[PBEsol on HSE06 geometries] Al2O3 on Ge(001), Ge dangling bond (backed by three Ge) with N in place of the Ge (charge 0; 1.2 Å into the Ge from the interface; nearest its centre are N at 0.0 Å, Ge at 1.9 Å and Ge at 1.9 Å) in a stack (remark: atoms' shifts narrowly missed their lab check; one small model of the interface): defect-induced ΔE_B(Ge 2p) (initial state, averaged over 2 atoms 1.9 Å from the defect center, lower of 2 distinct values there) = 0.30 eV, initial-state Ge 2p core-electron binding energy shift (ΔCEBE) induced by the defect on one atom lying 1.9 Å from its centre, the higher in value of 2 classes at that radius = 0.40 eV, O 1s ΔBE due to the defect (initial state, single atom, r = 3.2 Å from the defect centre) = 0.30 eV, defect-induced initial-state Ge 2p binding-energy shift averaged over 2 atoms 3.3 Å from the defect center = -0.04 eV, O 1s ΔBE due to the defect (initial state, single atom, r = 3.5 Å from the defect centre) = -0.11 eV, defect-induced initial-state Ge 2p binding-energy shift averaged over 2 atoms 3.6 Å from the defect center = 0.04 eV
[PBEsol on HSE06 geometries] SiO2 on strain-relaxed Si0.25Ge0.75(001), Ge dangling bond (backed by two Ge and one Si) (charge 0; spin moment 1 μB; 0.5 Å into the Si0.25Ge0.75 from the interface; nearest its centre are Ge at 0.0 Å, Si at 2.4 Å and Ge at 2.5 Å) in a stack (remark: atoms' shifts narrowly missed their lab check; one small model of the interface; the alloy is an ordered stand-in): Ge 2p ΔBE due to the defect (initial state, single atom, r = 0.0 Å from the defect centre) = -0.03 eV, Si 2p ΔBE due to the defect (initial state, single atom, r = 2.4 Å from the defect centre) = -0.04 eV, defect-induced initial-state Ge 2p binding-energy shift averaged over 2 atoms 2.5 Å from the defect center = -0.03 eV, O 1s ΔBE due to the defect (initial state, single atom, r = 3.0 Å from the defect centre) = 0.00 eV, defect-induced initial-state O 1s binding-energy shift averaged over 2 atoms 3.4 Å from the defect center = -0.01 eV, O 1s ΔBE due to the defect (initial state, single atom, r = 3.5 Å from the defect centre) = -0.03 eV
[PBEsol on HSE06 geometries] nitrided Ge(001)/GeO2 stack, Ge dangling bond (backed by three Ge) (charge 0; spin moment 1 μB; 0.9 Å into the Ge from the interface; nearest its centre are Ge at 0.0 Å, Ge at 2.5 Å and Ge at 2.5 Å) in a stack (remark: atoms' shifts narrowly missed their lab check; one small model of the interface): Ge 2p ΔBE due to the defect (initial state, single atom, r = 0.0 Å from the defect centre) = -0.04 eV, defect-induced Ge 2p XPS binding energy shift in the initial-state approximation for the one atom of the lower-valued of 2 types located 2.5 Å from the center of the defect = -0.12 eV, initial-state Ge 2p core-electron binding energy shift (ΔCEBE) induced by the defect on one atom lying 2.5 Å from its centre, the higher in value of 2 classes at that radius = 0.03 eV, Ge 2p ΔBE due to the defect (initial state, single atom, r = 2.6 Å from the defect centre) = -0.11 eV, O 1s ΔBE due to the defect (initial state, single atom, r = 3.0 Å from the defect centre) = 0.15 eV, Ge 2p ΔBE due to the defect (initial state, single atom, r = 3.7 Å from the defect centre) = 0.02 eV